- SrSi$_2$O$_2$N$_2$ (space group Cmc2$_1$, No. 36): DFT (PBE) calculated band gap 3.84 eV [expt.: SrSi2O2N2 (P1): band gap = 5.88 eV]
- antiperovskite Mg$_3$AsN: DFT (r2SCAN) volume 14.9 Å³ per atom
- Cs$_3$CoO$_3$(O$_2$) (space group P$\bar{1}$, No. 2): r2SCAN+U net moment 0.00 μB per atom
- lunar caustic (space group R3c, No. 161): DFT (r2SCAN) energy of formation -0.30 eV per atom [expt.: AgNO3 (Pbca): formation enthalpy = -29.4 kcal/mol (291 K)]
- PtTe2 (space group P-3m1): r2SCAN+rVV10 density 9.97 g/cm³, energy above competing phases -80 meV/atom, cohesive energy 4.14 eV/atom, states at Fermi level 0.40 per eV per atom [expt.: density = 10.16 g/cm³ (moncheite)]
- NH2TeF5 (space group P21): r2SCAN+D4 calculated band gap 3.53 eV
- Na6BiSb (space group P-6m2): DFT (PBE) net moment 0.00 μB per atom
- MgCoO$_2$ (space group R$\bar{3}$m, No. 166): r2SCAN+U density 5.04 g/cm³, energy above competing phases 4 meV/atom
- Sr2BeH6 (space group Fm-3m): r2SCANh energy of formation -0.50 eV per atom
- Li$_3$FeSiO$_5$ (space group C2, No. 5): PBE+U largest atomic moment 3.75 μB, magnetisation 0.00 T, lead of parallel spins over the best other order -189 meV per magnetic atom
- MnCoCuF6 (space group Pc, no. 7): r2SCAN+U density 4.49 g/cm³
- AlSeI (space group P2$_1$/m, No. 11): r2SCAN+rVV10 volume 32.5 Å³ per atom
- Cs2CuScCl6 (space group Fm-3m): r2SCAN+rVV10 density 3.80 g/cm³, energy above competing phases 24 meV/atom, cohesive energy 3.91 eV/atom
- NaMnCrF$_6$ (space group P$\bar{4}$2$_1$m, No. 113): r2SCAN+U largest atomic moment 4.14 μB, magnetisation 0.00 T, lead of parallel spins over the best other order -12.2 meV per magnetic atom [expt.: NaMnCrF6 (phase not stated): saturation moment per atom = 0.67 μB (4.2 K)]
- TlSbTeSe (space group P2$_1$/m, No. 11): r2SCAN+rVV10 net moment 0.00 μB per atom
- KLaTe$_4$ (space group P4/nbm, No. 125): DFT (r2SCAN) energy of formation -1.20 eV per atom
- NaZnBi (space group P6$_3$mc, No. 186): DFT (r2SCAN) volume 24.4 Å³ per atom
- alpha-oxovanadium(IV) sulfate: r2SCAN+U+rVV10 fit to orders, Monte Carlo Curie temperature by the fit to orders 6 K [expt.: Curie temperature = 4.2 K (α, approximate, ferrimagnetic)]
- SrRuO3 (space group I4/mmm): DFT (r2SCAN) density 6.46 g/cm³, energy above competing phases 9 meV/atom, cohesive energy 5.37 eV/atom, states at Fermi level 0.21 per eV per atom [expt.: SrRuO3 (orthorhombic, Pnma): density = 6.484 g/cm³]
- InIr$_2$PS$_3$ (space group Ima2, No. 46): DFT (r2SCAN) volume 19.3 Å³ per atom
- Cd$_3$ZnSe$_4$ (space group I$\bar{4}$2m, No. 121): r2SCAN+rVV10 bulk modulus 57 GPa
- SiHCl$_3$ (space group Pnma, No. 62): r2SCAN+D4 energy of formation -1.13 eV per atom
- lithium magnesium nitride (space group P4/nmm, No. 129): r2SCAN+rVV10 volume 10.9 Å³ per atom
- TlAlGeO$_4$ (space group P31c, No. 159): hybrid DFT (HSE06) volume 16.1 Å³ per atom
- double perovskite Sr$_2$GdSbO$_6$: DFT (r2SCAN) (remark: the magnetic order is undecided) net moment 0.00 μB per atom
- NaMnSiO4 (space group Pnma): r2SCAN+U+rVV10 calculated least direct gap 1.22 eV
- lead manganese tungstate (space group R$\bar{3}$, No. 148): r2SCAN+U largest atomic moment 4.25 μB, magnetisation 0.00 T, lead of parallel spins over the best other order -7 meV per magnetic atom
- NaMgAs (space group F-43m): hybrid DFT (HSE06) calculated least direct gap 1.73 eV
- Re$_3$S$_2$Br$_5$ (space group R3, No. 146): hybrid DFT (HSE06) calculated least direct gap 2.79 eV
- MgH(BH4) (space group P212121): DFT (r2SCAN) electronic permittivity by r2SCAN 2.05
- SrMgSi (space group Pnma, No. 62): DFT (PBE) volume 25.5 Å³ per atom
- NiBr$_2$Cl$_2$ (space group P$\bar{3}$m1, No. 164): hybrid DFT (HSE06) calculated least direct gap 1.23 eV